Calculated properties

I1 N3 Rb2 in I4/mmm, No. 139
functional: r²SCAN+rVV10
highest Γ-point phonon frequency without LO–TO splitting: 2111 cm^-1
position of the strongest Raman peak between 120 and 400 cm⁻¹: 161 cm^-1
scattering efficiency S of the strongest band at Raman shifts from 120 to 400 cm⁻¹: 445.4 10⁻⁹ per cm and steradian
total Raman efficiency S_tot in the 120–400 cm⁻¹ window without LO lines: 445.4 10⁻⁹ per cm and steradian
peak area of the strongest Raman mode in the 120–400 cm⁻¹ region normalized to the area of the entire spectrum: 80 %

Cs2SrH2F2 in I4/mmm
functional: r²SCAN+rVV10
highest Γ-point phonon frequency without LO–TO splitting: 941 cm^-1
frequency ω of the phonon with the highest infrared intensity: 337 cm^-1
fraction of the total IR intensity in the strongest line: 51 %
IR intensity of the strongest mode: 3487 km/mol per formula unit
volume-normalised total infrared band strength: 39.65 km/mol per Å³

Gd1 H6 Mn2 in F-43m, No. 216
functional: DFT-r2SCAN
highest Γ-point phonon frequency without LO–TO splitting: 1741 cm^-1
lowest optical phonon frequency: 109 cm^-1
ν(H) for oscillation in unison with its own images: 1149 cm^-1

H6 Ni1 Os1 Sc1 in F-43m, No. 216
functional: DFT-r2SCAN
highest Γ-point phonon frequency without LO–TO splitting: 2103 cm^-1
lowest optical phonon frequency: -335 cm^-1